Computed values

hexagonal VCu3 (space group P63/mmc, no. 194); GGA-PBEsol; formation energy: 0.19 eV per atom
triclinic AlIn2Se3 (space group P1, no. 1), +3.6% uniaxial deformation along [010]; PBEsol+D3; calculated band gap: 0.62 eV
Sr2CaNAs (space group P4/mmm); DFT-LDA (remark: doubtful: the gap is so narrow that the bands may be crossed or inverted); calculated smallest direct gap: 0.127 eV
cubic Ti15Ru (space group Pm-3m, no. 221); GGA-PBEsol; volume: 16.2 Å³ per atom
rhombohedral RuBi2AlO6 (space group R-3, no. 148); MACE-MPA-0 (machine-learned potential); lowest optical phonon at the zone centre (negative if imaginary): 87.33 cm⁻¹
monoclinic C2H12Al2N2 (space group P21/c, no. 14); B3PW91; calculated smallest direct gap: 6.215 eV
α-NiMoO4, biaxial ε_∥ = +2.4%, (100) plane; r2SCAN+rVV10; volume: 12.3 Å³ per atom
orthorhombic Ca2Fe2Cu (space group Immm, no. 71); WC (remark: not the ground state); density of states within about 0.2 eV of the Fermi level: 1.058 states/eV per atom; spin polarisation near the Fermi level: -59.22 %; largest spin moment on one atom: 2.216 μB
trigonal Ta2W3C2N3 (space group P3m1, no. 156); vdW-DF3-opt2; density of states within about 0.2 eV of the Fermi level: 0.210 states/eV per atom
tetragonal Ba2RuPbS6 (space group P4/mmm, no. 123); r2SCAN+SOC; density of states within about 0.2 eV of the Fermi level: 0.372 states/eV per atom; largest spin moment on one atom: 2.000 μB; largest orbital moment on one atom, in size: 0.067 μB
LaYAl2O6 (space group Imm2), +0.8% uniaxial strain along [100]; GGA-PBEsol (remark: doubtful); hole mass (harmonic mean over directions): 1.645 m_e
triclinic C12H12N2Te2 (space group P-1, no. 2), at a pressure of 3 GPa; SevenNet-l3i5+D3(BJ) (machine-learned potential); volume: 9.3 Å³ per atom
orthorhombic IF5 (space group Cmc21, no. 36), at a pressure of 1 GPa; DFT-LDA; calculated band gap: 4.66 eV
Fe2Pt (space group P-3m1); r²SCAN; density of states within about 0.2 eV of the Fermi level: 0.958 states/eV per atom; spin polarisation near the Fermi level: -70.76 %; largest spin moment on one atom: 3.168 μB
tetragonal TaMoCo4Al2 (space group P4/mmm, no. 123), under biaxial strain of +1.5% in the (001) plane, other dimensions fixed; EAM (force field); energy relative to the unstrained cell: 4.806 meV/atom; mean in-plane stress, positive in tension: 3.580 GPa
hexagonal FePtAl (space group P63/mmc, no. 194); AM05+SOC; density of states within about 0.2 eV of the Fermi level: 0.939 states/eV per atom; largest spin moment on one atom: 2.660 μB; largest orbital moment on one atom, in size: 0.072 μB